Simulation summary

zircon-type ZrSiO4, F on the O site complexed with the H interstitial (F_O–H_i), charge 0
functional: r²SCAN
remark: such values missed their lab check, which had only other elements
initial-state Zr 3d binding-energy shift from the perfect crystal (one atom 2.3 Å from the defect's centre): 0.27 eV
initial-state Zr 3d binding-energy shift from the perfect crystal (one atom 2.5 Å from the defect's centre): 0.14 eV
initial-state Zr 3d binding-energy shift from the perfect crystal (one atom 4.1 Å from the defect's centre): -0.18 eV
initial-state Zr 3d binding-energy shift from the perfect crystal (one atom 4.5 Å from the defect's centre): 0.15 eV

monoclinic ZrO2 in P21/c, Mg on Zr's site next to Sc on Zr's site, charge -1
functional: r²SCAN
remark: such values missed their lab check, which had only other elements
initial-state Zr 3d binding-energy shift from the perfect crystal (one atom 4.4 Å from the defect's centre): -0.26 eV
initial-state Zr 3d binding-energy shift from the perfect crystal (one atom 4.6 Å from the defect's centre): -0.18 eV